Computed values

When wurtzite magnesium telluride (initial structure: wurtzite) is calculated with HSE06@PBE, the calculated band gap is 3.28 eV. As measured, it has a band gap of 3.49 eV (β, wurtzite, direct).

We ran SCAN on Mg3Si (space group P6_3/m, #176) and found that its calculated band gap is 0.00 eV.

We ran optB88-vdW on gamma-Ge3N4 (space group Fd-3m) and found that its calculated band gap is 2.17 eV.

We ran HSE06@PBE on Zr2HfGeO8 (space group P-4m2, #115) and found that its calculated band gap is 2.27 eV.